Computed values

At the r2SCAN+rVV10 shifted to the HSE06 gap level, KCeBr₄ (C2/m) shows a refractive index at 589 nm (at 12° from a) of 1.64, a refractive index at 589 nm (along b) of 1.68 and a refractive index at 589 nm (at 26° from c) of 1.70.
At the r2SCAN shifted to the HSE06 gap level, BaSnN2 (I-42d) shows a refractive index at 589 nm (across c) of 2.63 and a refractive index at 589 nm (along c) of 2.50.
According to r2SCAN+rVV10 shifted to the HSE06 gap, KNaYCl₅ (C2/c) has a refractive index at 589 nm (along c) of 1.63, a refractive index at 589 nm (along b) of 1.65 and a refractive index at 589 nm (perpendicular to the bc plane) of 1.65.
At the r2SCAN+U shifted to the HSE06 gap level, NaVO(PO4) (Pnma) shows a refractive index at 589 nm (along a) of 2.02, a refractive index at 589 nm (along b) of 1.82 and a refractive index at 589 nm (along c) of 1.77.
According to r2SCAN shifted to the HSE06 gap, Bi₃O₂(AsO₄)₂ (P1̄) has a refractive index at 589 nm (nearly perpendicular to the bc plane) of 2.15, a refractive index at 589 nm (at 8° from c) of 2.33 and a refractive index at 589 nm (nearly perpendicular to the ac plane) of 2.55.
According to r2SCAN+rVV10 shifted to the HSE06 gap, Yb(O₂)F₂ (C2/m) has a refractive index at 589 nm (along b) of 1.59, a refractive index at 589 nm (at 17° from a) of 1.78 and a refractive index at 589 nm (at 63° from c) of 3.55.
According to r2SCAN shifted to the HSE06 gap, Ca2GaRuO6 (P21/c) has a refractive index at 589 nm (at 55° from a) of 2.50, a refractive index at 589 nm (at 27° from c) of 2.53 and a refractive index at 589 nm (at 25° from b) of 2.59.
According to r2SCAN+rVV10 shifted to the HSE06 gap, C₁₅H₁₈ClNO₄S (P2₁) has a refractive index at 589 nm (at 15° from c) of 1.62, a refractive index at 589 nm (at 11° from a) of 1.70 and a refractive index at 589 nm (along b) of 1.78.